First-principles data

* MgPbGeSnSe4 (space group Imma): DFT-PBEsol computed E_gap 0.00 eV